DFT results

RhSi (space group Pnma), interstitial Br (Brᵢ) diffusion, stable site: Br on an Si site with the Si kicked out, topmost saddle for [010] hopping, Br surrounded by 2 Rh and 3 Si, host Si pushed off-site by DFT-r2SCAN -> nearest Br–Rh separation 2.25 Å, nearest Br–Si separation 2.54 Å, off-center displacement of Br from the vacancy at the nearest ideal Si site 1.57 Å, bromine hopping distance 2.66 Å